Computed values

Pr<sub>2</sub>Rh<sub>2</sub>Cu (Cmce) by DFT (r2SCAN) (remark: 4f moments left out) -> total magnetic moment per atom 0.0 μB/atom
BiCoO3 (Pnma) by DFT (r2SCAN) -> heat of formation -1.2 eV per atom
HgCd2Se3 (Cc) by strained cells' stresses (r2SCAN+rVV10) -> P-wave modulus M as provided to AMSET 72 GPa
AlGeTe<sub>3</sub> (P-31m) by Boltzmann equation in r2SCAN+rVV10 -> r2SCAN BTE coherent share of κ<sub>lat</sub> at room temperature 3.87 %, max/min LTC anisotropy at room temperature (DFT-r2SCAN + BTE) 4.81, smallest eigenvalue of the κ<sub>L</sub> tensor at room temperature (r2SCAN-BTE) 1.05 W/m-K, r2SCAN BTE mode-averaged phonon linewidth normalized by frequency at room temperature 2.39 %, r²SCAN+rVV10 κ<sub>l</sub>,avg at room temperature 3.7 W/m-K
Nb3SeS3 (P21/m) by r2SCAN+rVV10 -> heat of formation -1.3 eV per atom
K6Mn3Br14 (P3) by r2SCAN+rVV10 -> heat of formation -1.5 eV per atom
Mg3Nb2O8 (Cmce) by r2SCAN+rVV10 -> total magnetic moment per atom 0.0 μB/atom
MgTi4N5 (C2/m) by DFT (r2SCAN) -> electrical resistivity due to phonon scattering at room temperature in the direction of highest conductivity, calculated with r²SCAN 32.80 μΩ cm, resistivity anisotropy ρ<sub>max</sub>/ρ<sub>min</sub> (r2SCAN) 1.35, phonon contribution to the resistivity at 77 K (Ziman formula, r2SCAN meta-GGA) 2.93 μΩ cm, phonon-limited temperature coefficient of resistivity α (r2SCAN, 300 K) 0.442 % per K, Drude relaxation time at room temperature (r2SCAN) 5.8 fs, intraband plasma energy at the r2SCAN level 4.68 eV
Ba<sub>4</sub>Ta<sub>2</sub>O<sub>9</sub>(01-11) surface (P321) by DFT (r2SCAN) -> surface energy σ 0.9 J m-2
SrIn<sub>12</sub>O<sub>19</sub>(10-10) surface (P6<sub>3</sub>/mmc) by r2SCAN+rVV10 -> VBM depth below vacuum 5.4 eV
Sc2SnSe (R-3m) by DFT (r2SCAN) -> heat of formation -1.2 eV per atom
ordered InTe<sub>0.5</sub>Se<sub>0.5</sub> (P-6m2) by r2SCAN+rVV10 -> lattice thermal conductivity along the most conductive direction at room temperature (BTE, r2SCAN) 7.70 W/m-K
FeB-type titanium monoboride by r2SCAN, with independent particles -> k<sub>film</sub>(365 nm) 2.41, n<sub>film</sub>(365 nm) 2.92
Ag<sub>2</sub>In<sub>2</sub>SeS<sub>3</sub>(11-1) surface (C2) by DFT (r2SCAN) -> surface energy σ 0.4 J m-2
ordered Sr<sub>0.5</sub>Ca<sub>0.5</sub>O<sub>2</sub> (C2/m) by r2SCANh -> calculated band gap 4.5 eV
ZnTeO<sub>4</sub> (P2/c) by DFT (r2SCAN) -> total magnetic moment per atom 0.0 μB/atom